| crystal | space group | system | theory | calculated smallest direct gap [eV] |
|---|---|---|---|---|
| trigonal TiSiC2 | P3m1 | - | rSCAN | 1.668 |
| monoclinic NbTaO5 | P2/m | +1.5% biaxial strain in the (001) plane | HSE06@PBE | 4.463 |
| rhombohedral Al3ScO6 | R3 | - | GW (G0W0 from PBEsol) | 7.917 |
| trigonal CuYTe2 | P3m1 | +2.4% biaxial strain in the (10-10) plane, other dimensions held | PBE0 | 2.766 |